Formula; Space group; Case; Functional; Remark; Mean atomic volume [Å3/atom]
orthorhombic TiSn3Se8; Cmmm, #65; 1 GPa; PBE; doubtful: the cells may differ in a second way, such as a distortion that only some of them made, so their differences needn't come from the stated change; 26.1